Computed values

crystal; space group; case; theory; remark; result
rhombohedral Ti6Al7; R-3m, #166; Ge on the Al site (6-fold site), 1 in 28; r²SCAN+D3(BJ)-ATM; -; substitution energy E_sub 0.3 eV
hexagonal nickel(II) chloride; P63mc, #186; S on the Cl site (site 2 of 2), 1 in 16; rVV10; -; substitution energy E_sub 1.4 eV
Sr3Pd3Ga2Sn; Amm2; -; PET-OMAD-S (machine-learned potential); -; formation energy -0.6 eV per atom
rhombohedral NaRhSe2; R-3m, #166; Ni on the Rh site, 1 in 7; PBEsol+SOC; -; "net spin magnetisation per cell 1 Bohr magnetons; maximum spin magnetic moment on a single atom 0.566 Bohr magnetons; magnitude of the largest atomic orbital magnetic moment 0.043 Bohr magnetons"
hexagonal Pt2Si3; P63/mmc, #194; Ga on the Si site (6-fold site), 1 in 24; PET-OMAD-S (machine-learned potential); -; substitution energy E_sub -0.3 eV
tetragonal lithium hexafluoroplatinate(IV); P42/mnm, #136; neutral Pt vacancy, 36-atom cell; DFT-r2SCAN; -; "mean outward relaxation of the nearest neighbours around the defect 0.287 angstrom; greatest distance moved by any host atom 0.321 angstrom"
cubic CuSnBi; F-43m, #216; neutral Bi-on-Sn antisite, 24-atom cell, from the pure elements; PET-OMAD-S (machine-learned potential); -; formation energy E_f 0.2 eV
rhombohedral KScSe2; R-3m, #166; -; DFT-HSE06; -; computed direct band gap 3.106 eV
WMo3S8; P-6m2; neutral Mo vacancy (site 2 of 2), 48-atom cell; r²SCAN+rVV10; doubtful; net spin magnetisation per cell 1.983 Bohr magnetons
orthorhombic Sr2Bi2O5; Pnma, #62; Si on the Bi site (site 2 of 2), 1 in 8; DFT-PBEsol; doubtful; substitution energy E_sub -2.7 eV
LiLaAg2P2; -; (10-10) thin film, about 15 Å thick (on the ordered crystal's own axes); DFT-PBEsol; -; ionisation energy 4.6 eV
hexagonal La3Pt2NiIn3; P-62m, #189; -; DFT-r2SCAN; -; "lattice parameter along the a axis 7.687 angstrom; cell parameter along the c axis 4.124 angstrom; crystallographic density D_x 9.520 g/cm^3; average nearest-neighbor distance ⟨d_NN⟩ 2.920 angstrom; shortest interatomic contact 2.738 angstrom"
triclinic TiAlV2C4; P-1, #2; -; DFT (LDA); -; DOS near E_F (about ±0.4 eV) 0.339 states/eV per atom
Na4Cd4AsP3; P-43m; -; PET-MAD-S 1.6 (machine-learned potential); -; "transverse wave speed c_T in a polycrystalline solid 2.575 km s⁻¹; Debye temperature Θ_D from the average sound velocity 303.8 K"
Ti2Au; I4/mmm; neutral H interstitial, 27-atom cell, Ti-rich; r²SCAN+SOC; doubtful: it includes the strain energy of another functional's geometry; formation energy E_f -0.6 eV
orthorhombic Sc5Rh2Au; Fmmm, #69; neutral interstitial Au, 32-atom cell, from the pure elements; DFT-PBEsol; -; formation energy E_f 0.5 eV